Simulation summary

formula  space group  case  method  result
TiAl3-type Pd3Ta  -  -  DFT-PBE  lowest optical phonon at the zone centre (negative if imaginary) 119.2 cm⁻¹
CuPt-ordered GaP0.5As0.5  R3m, #160  -  DFT-PBEsol  lowest optical phonon at the zone centre (negative if imaginary) 67.35 cm⁻¹
B2 RuAl  Pm-3m, #221  +2.4% [110] uniaxial strain  DFT-PBEsol  lowest optical phonon at the zone centre (negative if imaginary) 297.0 cm⁻¹
CdMnSe2  P3m1, #156  -  SevenNet-0 (machine-learned potential)  lowest optical phonon at the zone centre (negative if imaginary) 45.12 cm⁻¹
Cd2SbTaAs4  Pmm2  -  MACE-MPA-0 (machine-learned potential)  lowest optical phonon at the zone centre (negative if imaginary) 32.43 cm⁻¹
Ti3In  Pm-3m, #221  -  DFT-PBEsol  lowest optical phonon at the zone centre (negative if imaginary) 160.9 cm⁻¹
ordered In0.4Ga0.2Al0.4P  Cm, #8  -  GFN1-xTB (tight binding)  lowest optical phonon at the zone centre (negative if imaginary) 56.42 cm⁻¹
MoSeTe  P-6m2, #187  -2% equibiaxial strain in (0001)  DFT (LDA)  lowest optical phonon at the zone centre (negative if imaginary) 30.36 cm⁻¹
hexagonal CdS  -  +2% equibiaxial strain in (0001)  DFT-PBE  lowest optical phonon at the zone centre (negative if imaginary) 47.64 cm⁻¹
SnTe2  -  2D form  SevenNet-0 (machine-learned potential)  lowest optical phonon at the zone centre (negative if imaginary) 56.70 cm⁻¹
HfGeO4  Cmmm, #65  -1.6% equibiaxial strain in (010)  DFT-PBEsol  lowest optical phonon at the zone centre (negative if imaginary) 99.91 cm⁻¹; mean electronic relative permittivity 4.588; long-wavelength refractive index (mean over directions) 2.142
CoNi2Cu  P-6m2, #187  -  PET-OMat-S (machine-learned potential)  lowest optical phonon at the zone centre (negative if imaginary) 87.27 cm⁻¹
RuAsSb  Pmn21, #31  -  DFT-PBEsol  lowest optical phonon at the zone centre (negative if imaginary) 95.96 cm⁻¹
Pb5CdS4Se2  C2/m, #12  -  SevenNet-l3i5 (machine-learned potential)  lowest optical phonon at the zone centre (negative if imaginary) -25.90 cm⁻¹
ordered Sn0.25Si0.75C  Cm, #8  -  PET-OMAD-S (machine-learned potential)  lowest optical phonon at the zone centre (negative if imaginary) 106.1 cm⁻¹
ordered In0.75Ga0.25P  Cm, #8  fixed In3GaAs4 cell  DFT-PBEsol  lowest optical phonon at the zone centre (negative if imaginary) 60.47 cm⁻¹